Computed values

We ran TASK on the oxygen vacancy complexed with nitrogen in the vicinity of the interface of amorphous Al2O3 with bixbyite-type In2O3(001) (4.7 Å from interface 1, on the bixbyite In2O3 side) (remark: one site in one model; shallow levels aren't counted) and found that its stable charge state with the Fermi level at the valence band maximum of bixbyite In2O3 is 3 e and its energetically favored defect charge for a Fermi energy at the bottom of the bixbyite In2O3 conduction band is -1 e.